Simulation summary

GGA-PBEsol run on Ru2CuNi (Pmmm), +1.5% biaxial strain in the (001) plane finished: lattice constant a = 2.603 Å, lattice constant b = 3.790 Å, lattice constant c = 5.013 Å, density = 10.89 g/cm³, mean distance to the nearest neighbour = 2.498 Å, shortest distance from Cu to its first shell of neighbours = 2.506 Å
GGA-PBE run on ordered Hf0.25Ti0.75O2 (C2/m) finished: volume = 11.2 Å³/atom
DFT-LDA run on Ga5AlP5As (Cm), -1% biaxial strain in the (001) plane finished: calculated smallest direct gap = 0.857 eV
GGA-PBEsol run on ordered Sn0.25Ge0.75O2 (Immm), -1.2% uniaxial strain along [010] finished: volume = 10.0 Å³/atom
GGA-PBEsol run on CaMg2Al2 (Cm) finished: formation energy = -0.06 eV/atom
HSE06@PBE run on Sn2GeSiO8 (Cmmm), -1.2% uniaxial strain along [001] finished: calculated smallest direct gap = 3.358 eV
PET-OMat-S (machine-learned potential) run on NbWO5 (I4mm) finished: volume = 19.3 Å³/atom
GGA-PBE run on CrTaO4 (Cmmm), -3% biaxial strain in the (001) plane finished: volume = 10.6 Å³/atom
PET-OMat-S (machine-learned potential) run on ZrTi6PtSi8 (Pm), +1.5% uniaxial strain along [001] finished: volume = 15.4 Å³/atom
GW (G0W0 from PBE) run on SnGeSi2O8 (Pm), at 2.5 GPa finished: calculated smallest direct gap = 4.208 eV
GGA-PBEsol run on RbAuO2 (Cmcm), +2.4% biaxial strain in the (001) plane finished: calculated smallest direct gap = 2.003 eV
r²SCAN run on Sr2HfTiO6 (P4/mmm) (remark: doubtful: it includes the strain energy of another functional's geometry) finished: formation energy = -3.58 eV/atom
GGA-PBE run on W2Ni (I4/mmm) finished: density of states within about 0.2 eV of the Fermi level = 1.336 states/eV per atom, mean Fermi velocity = 2.120 10⁵ m/s
GGA-PBEsol run on rhombohedral aluminum carbide (R-3m), +3% biaxial strain in the (0001) plane (remark: doubtful) finished: mean electron effective mass = 0.32 m_e
GGA-PBE run on CsNdO2 (I41/amd) (remark: doubtful) finished: formation energy = -2.23 eV/atom
SevenNet-l3i5 (machine-learned potential) run on InScO3 (Pm-3m) finished: shear modulus (Hill average) = 30.59 GPa, Young's modulus (Hill average) = 84.62 GPa, elastic constant C11 = 203.7 GPa, elastic constant C12 = 79.01 GPa, elastic constant C44 = 18.17 GPa, Poisson's ratio (Hill average) = 0.383